First-principles data

We ran DFT (r2SCAN) on sulfur at the coincidence-lattice interface of molybdenum (110) with the nitrogen-terminated (111) face of TiN (most stable site, one solute atom per 0.98 nm², matched at 14:13 surface cells, rotated by 0.8°, TiN strained by 0.2% and -2.7%) (remark: an idealized interface, with no sites tried inside the TiN) and found that its shortest S-Mo distance from the solute is 2.32 Å, its shortest S-N distance from the solute is 2.66 Å, its Bader charge of the S solute is -0.99 e and its Voronoi volume of the S solute is 14.4 Å^3.

When Si-site S at the commensurate tetragonal MoSi2(110)/TiN(111) heterointerface, N-terminated on the TiN side (most stable site, one solute atom per 0.71 nm², matched at 4:9 surface cells, rotated by 0.1°, TiN strained by 0.9% and 0.6%) is calculated with DFT (r2SCAN) (remark: an idealized interface, with no sites tried inside the TiN), the shortest S-Mo distance from the solute is 2.53 Å, the shortest S-Si distance from the solute is 2.56 Å, the shortest S-N distance from the solute is 3.49 Å, the Bader charge of the S solute is -0.81 e and the Voronoi volume of the S solute is 17.4 Å^3.

We ran DFT (r2SCAN) on S at the Σ13 (510)[001] symmetric tilt grain boundary in bcc Mo (most stable site, one solute atom per 0.76 nm²) and found that its shortest S-Mo distance from the solute is 2.40 Å, its Bader charge of the S solute is -1.33 e and its Voronoi volume of the S solute is 12.3 Å^3.